DFT results

Crystal & Symmetry & Functional & Result \\
\hline
BaAu₄Al₈Ge & P4mm & r2SCAN & mean atomic volume 19.6 Å³ per atom \\
GaCr₄S₈ & F4̄3m & r2SCAN & free-carrier plasma energy without interband screening 0.80 eV; energy of the lowest plasmon mode 20.60 eV; absorptance averaged over the solar spectrum in the opaque limit 71 %; visible light transmittance of a 10 nm film 51 %; mean ε2 over 800–2500 nm (interband only, no Drude term) 3.7 \\